{"formula": "Fe2 Mn1 Ni2 Pd1", "sg": "P4/mmm, No. 123", "case": "(110) surface plane, 5.5 Å film", "xc": "HSE06", "remark": "doubtful: it includes the strain energy of another functional's geometry", "surface formation energy [J/m2]": 1.70}
{"formula": "Ga1 Ni4 Ta1", "sg": "C2/m, No. 12", "case": "(100) surface plane, 4.2 Å film", "xc": "vdW-DF3-opt1", "remark": "doubtful: it includes the strain energy of another functional's geometry", "surface formation energy [J/m2]": 2.10}